formula  case  functional  remark  encounter complex energy relative to the infinitely separated molecule and glass [eV]
organosilicate glass (SiCOH) with CH3/Si = 2/3 (Si27C18O45H54 model)  reaction Si-O + HBr → Si-Br + H-O of one molecule with one Si-O bond, at one 1.64 Å bond picked for a low product, with the attacked Si bonded to 3 O and 1 C, and the leaving O to 2 Si at an angle of 134° to the bond  PBE0-D3(BJ) on r2SCAN+rVV10 geometries  not checked against measurements; the glass is a bond-switching model  -0.18
hydrogenated amorphous silicon carbonitride (SiCN:H) with 39% H (modelled as Si36N22C28H54)  reaction Si-CH3 + H2S → Si-SH + CH4 of one molecule with one Si-CH3 bond, at one 1.86 Å bond picked as typical, with the attacked Si bonded to 2 N and 2 C, and the leaving C to 3 H and 1 Si at angles of 110°, 111° and 112° to the bond  r2SCAN+rVV10  not checked against measurements; the glass is a bond-switching model  -0.23